Computed values

crystal & system & method & remark & result \\
\hline
aqueous Hf–N bond cleavage by H2O in HfF$_3$-NH$_2$ (oxidized Hf nitride surface cluster) & hydrolytic cleavage in neat water with 3 additional explicit waters & PBE0-D3(BJ)/SMD//B3LYP-D4 & this method missed its lab check; the change with temperature is unreliable; the metal has fewer neighbors than in many solids, so may react far more easily than its film; the metal may hold too few waters; ωB97M-V's barriers on metals are below measured ones & decadic logarithm of the Eyring–Polanyi rate per bond in s⁻¹ at 80 °C in neat water 5.4; decadic logarithm of the Eyring–Polanyi rate per bond in s⁻¹ at 160 °C in neat water 6.7 \\
aqueous cleavage of the Si-O bond of Si(C(CH$_3$)$_3$)(OH)$_2$-OSiH$_3$ (a cluster model of a low-k film or a silane's monolayer) by HF$_2$⁻ & 3 additional explicit water molecules, 1 M etchant, associative mechanism & r²SCAN-D4/SMD//B3LYP-D4 & this method missed its lab check; the change with temperature is unreliable & log10(k$_{Eyring}$/s⁻¹) per bond at 80 °C with 1 mol/L etchant 1.4 \\
the aqueous cleavage of the Si-O bond of SiF-O at a bridgehead of the cage Si(OSiH2O)3SiH (a cluster model of SiO2) by HF with H3O⁺ & 3 further explicit waters, etchant at 1 mol/L, its parts already together, associative path & ωB97M-V/C-PCM//B3LYP-D4 & this method missed its lab check; the change with temperature is unreliable & log10 k (Eyring, per bond, k in s⁻¹, 80 °C, 1 M preassociated etchant) -1.9 \\
HF-mediated Si–N bond cleavage in the Si(OH)$_3$-NH$_2$ cluster model of SiN_x in water & 6 additional explicit water molecules, 1 M etchant, associative mechanism & LC-ωPBE-D3(BJ)/SMD//B3LYP-D4 & this method missed its lab check; the change with temperature is unreliable; ωB97M-V's Si-N barriers are far below those from measured etch rates & log10(k$_{Eyring}$/s⁻¹) per bond at 80 °C with 1 mol/L etchant 7.6 \\
aqueous Ge–O bond hydrolysis in the SiGe oxide cluster model Ge(OH)$_3$-OSiH$_3$ & model with 6 extra explicit waters, reacting associatively in pure water & ωB97M-V/C-PCM//B3LYP-D4 & this method missed its lab check; the change with temperature is unreliable & decadic logarithm of the Eyring–Polanyi rate per bond in s⁻¹ at 80 °C in neat water 4.6; decadic logarithm of the Eyring–Polanyi rate per bond in s⁻¹ at 160 °C in neat water 4.0 \\
Si-C scission of SiF$_3$-CH$_2$OH by HF$_2$⁻ in water, modelling a low-k film before or after plasma exposure & 3 additional explicit water molecules, 1 M etchant, associative mechanism & LC-ωPBE-D3(BJ)/SMD//B3LYP-D4 & this method missed its lab check; the change with temperature is unreliable & log10(k$_{Eyring}$/s⁻¹) per bond at 80 °C with 1 mol/L etchant -3.8 \\
Si–H bond cleavage in SiH$_2$(OH)-H by HF in aqueous solution & 3 additional explicit water molecules, 1 M etchant, associative mechanism & LC-ωPBE-D3(BJ)/SMD//B3LYP-D4 & this method missed its lab check; the change with temperature is unreliable & log10(k$_{Eyring}$/s⁻¹) per bond at 80 °C with 1 mol/L etchant 2.0 \\
HF attack on a SiF$_3$-OSiH$_3$ cluster representing SiO$_2$ with Si–O bond rupture in aqueous medium & etchant at 1 mol/L, no additional explicit waters, associative path & LC-ωPBE-D3(BJ)/SMD//B3LYP-D4 & this method missed its lab check; the change with temperature is unreliable & log10(k$_{Eyring}$/s⁻¹) per bond at 80 °C with 1 mol/L etchant -3.2 \\
B–O scission by aqueous F⁻ in borosilicate glass modeled as the B(OH)$_2$–OSi(OH)$_3$ cluster & etchant at 1 mol/L, no additional explicit waters, associative path & PBE0-D3(BJ)/SMD//B3LYP-D4 & this method missed its lab check; the change with temperature is unreliable; with so few waters the barrier may be far off & log10(k$_{Eyring}$/s⁻¹) per bond at 80 °C with 1 mol/L etchant 0.2 \\
H$_2$O$_2$/NH$_3$ oxidation of the Ge-H bond in the SiGe cluster model GeH(SiH$_3$)$_2$-H, in water & extra explicit H2O: 3, etchant: 1 M and preassociated, oxidation: single-step & LC-ωPBE-D3(BJ)/SMD//B3LYP-D4 & this method missed its lab check; the change with temperature is unreliable; B3LYP-D4 and ωB97M-V disagree, so the saddle may be misplaced; ωB97M-V's barriers for Ge and SiGe are far above those from measured etch rates & log10 k (Eyring, per bond, k in s⁻¹, 80 °C, 1 M preassociated etchant) -14.2 \\
Si-Ge bond oxidation in an aqueous medium with H$_2$SO$_5$ as the oxidizing agent (SiGe represented by a Si(GeH$_3$)$_2$(OH)-GeH$_3$ cluster) & extra explicit H2O: 3, etchant: 1 M and preassociated, oxidation: multistep & LC-ωPBE-D3(BJ)/SMD//B3LYP-D4 & this method missed its lab check; the change with temperature is unreliable; ωB97M-V's barriers for Ge and SiGe are far above those from measured etch rates & log10 k (Eyring, per bond, k in s⁻¹, 80 °C, 1 M preassociated etchant) -2.5; log10 k (Eyring, per bond, k in s⁻¹, 130 °C, 1 M preassociated etchant) -1.7 \\
aqueous cleavage of the Ti-O bond of Ti(OSiH$_3$)$_2$(OH)-OSiH$_3$ (a cluster model of a silicate of Ti) by acid hydrolysis with H$_3$O⁺ & 3 additional explicit water molecules, 1 M etchant, hydrolysis & ωB97M-V/C-PCM//B3LYP-D4 & this method missed its lab check; the change with temperature is unreliable; the metal has fewer neighbors than in many solids, so may react far more easily than its film; the metal may hold too few waters; ωB97M-V's barriers on metals are below measured ones; forms with a further bridge, which can be much lower, were left out & log10(k$_{Eyring}$/s⁻¹) per bond at 80 °C with 1 mol/L etchant 3.0; log10(k$_{Eyring}$/s⁻¹) per bond at 160 °C with 1 mol/L etchant 2.7 \\
aqueous acid etch step on an oxidized Hf nitride surface (cluster Hf(OH)$_3$-NH$_2$, Hf-N bond hydrolyzed with H$_3$O⁺) & 3 additional explicit water molecules, 1 M etchant, hydrolysis & LC-ωPBE-D3(BJ)/SMD//B3LYP-D4 & this method missed its lab check; the change with temperature is unreliable; the metal has fewer neighbors than in many solids, so may react far more easily than its film; the metal may hold too few waters; ωB97M-V's barriers on metals are below measured ones & log10(k$_{Eyring}$/s⁻¹) per bond at 80 °C with 1 mol/L etchant 5.5; log10(k$_{Eyring}$/s⁻¹) per bond at 160 °C with 1 mol/L etchant 6.9 \\
cleavage of SiH$_2$(SiH$_3$)-H at the Si-H bond by HF$_2$⁻ in the presence of NH$_4$⁺ in aqueous solution, as a model of silicon & reactants plus 3 explicit H2O, preformed etchant complex conc. 1 M, associative mechanism & DLPNO-CCSD(T)/CBS//B3LYP-D4 plus ωB97M-V/SMD solvation & this method missed its lab check; the change with temperature is unreliable & log10 k (Eyring, per bond, k in s⁻¹, 80 °C, 1 M preassociated etchant) -1.1 \\
aqueous cleavage of the Si-H bond of Si(OH)3-H by F⁻ with NH4⁺ & reactants plus 3 explicit H2O, preformed etchant complex conc. 1 M, associative mechanism & PBE0-D3(BJ)/SMD//B3LYP-D4 & this method missed its lab check; the change with temperature is unreliable & log10 k (Eyring, per bond, k in s⁻¹, 80 °C, 1 M preassociated etchant) 1.1 \\
cleavage by aqueous H$_3$PO$_4$ of the Hf–N bond in a Hf(OH)$_3$-NHHf(OH)$_3$ cluster modeling the oxidized surface of hafnium nitride & microsolvated by 3 extra waters, 1 mol/L etchant, metal binds the entering ligand first & ωB97M-V/SMD//B3LYP-D4 & this method missed its lab check; another path, with a much lower barrier, may be taken instead; rough, as its top isn't a saddle; the metal has fewer neighbors than in many solids, so may react far more easily than its film; the metal may hold too few waters; ωB97M-V's barriers on metals are below measured ones; forms with a further bridge, which can be much lower, were left out & log10(k$_{Eyring}$/s⁻¹) per bond at 25 °C with 1 mol/L etchant 2.0 \\